DFT results

* fluorinated bixbyite Y2O3(111), with 9.3 F per nm², recoil ejection of O from the surface, primary knock-on atom O, 0.35 Å deeper than the outermost atom, 3 O–Y bonds to the slab, directed along the normal toward vacuum, 1.94 nm² cell, 0 K: r2SCAN mean length of its O-Y bonds to the surface (before the kick) 2.20 Å, Bader charge of the kicked O (before the kick) -1.42 e, mean Bader charge of the Y bonded to it (before the kick) 2.27 e